{"formula": "Ti₃Nb₃Ge₄", "sg": "No. 5", "case": "substitutional Ga impurity at the Ge site (site 2 of 3), 1 of 12 replaced", "xc": "PBEsol", "density of electronic states g(E) within roughly 0.4 eV on either side of the Fermi level [states/eV per atom]": 0.463}
{"formula": "Mg₄NiPtS₈", "sg": "No. 12", "xc": "MS2", "density of electronic states g(E) within roughly 0.4 eV on either side of the Fermi level [states/eV per atom]": 0.282}
{"formula": "B2 PdAl", "case": "substitutional Si impurity at the Pd site, 1 of 16 replaced", "xc": "r2SCAN", "density of electronic states g(E) within roughly 0.4 eV on either side of the Fermi level [states/eV per atom]": 0.278}
{"formula": "Au5AgZn4", "sg": "P4/mmm", "case": "In substituting for Zn (8-fold site), 1 in 16", "xc": "vdW-DF2", "density of electronic states g(E) within roughly 0.4 eV on either side of the Fermi level [states/eV per atom]": 0.260}
{"formula": "GeSiCSn", "sg": "No. 26", "case": "substitutional Sb impurity at the Sn site, 1 of 8 replaced", "xc": "r2SCAN", "density of electronic states g(E) within roughly 0.4 eV on either side of the Fermi level [states/eV per atom]": 0.114}
{"formula": "Ta₂CrFe₃", "sg": "No. 166", "xc": "PBEsol", "density of electronic states g(E) within roughly 0.4 eV on either side of the Fermi level [states/eV per atom]": 1.283, "DOS spin polarization near EF [%]": -10.74, "maximum atom-resolved spin moment [μ_B]": 0.563}
{"formula": "NbAuAl", "sg": "No. 194", "case": "neutral vacancy on the Au sublattice, 36 atoms per supercell", "xc": "PBEsol", "density of electronic states g(E) within roughly 0.4 eV on either side of the Fermi level [states/eV per atom]": 0.761}
{"formula": "MgCu₂Zn₄", "sg": "No. 139", "case": "substitutional In impurity at the Mg site, 1 of 4 replaced", "xc": "HSE06", "density of electronic states g(E) within roughly 0.4 eV on either side of the Fermi level [states/eV per atom]": 0.263}
{"formula": "orthorhombic Cu₂GeSe₃", "xc": "HSE06", "density of electronic states g(E) within roughly 0.4 eV on either side of the Fermi level [states/eV per atom]": 0.046}
{"formula": "Au₃Cu₂", "sg": "No. 166", "xc": "PBEsol", "density of electronic states g(E) within roughly 0.4 eV on either side of the Fermi level [states/eV per atom]": 0.310}
{"formula": "FeNi₅B₆", "sg": "No. 38", "case": "neutral vacancy on the B sublattice (site 2 of 4), 36 atoms per supercell", "xc": "PBEsol", "density of electronic states g(E) within roughly 0.4 eV on either side of the Fermi level [states/eV per atom]": 0.411, "DOS spin polarization near EF [%]": -5.84, "net magnetic moment of the simulation cell (spin only) [μ_B]": 2.197, "maximum atom-resolved spin moment [μ_B]": 0.807}
{"formula": "ZrCu₃", "sg": "No. 12", "case": "neutral antisite Cu on the Zr sublattice (20-fold site), 36 atoms per supercell", "xc": "MVS", "density of electronic states g(E) within roughly 0.4 eV on either side of the Fermi level [states/eV per atom]": 0.770}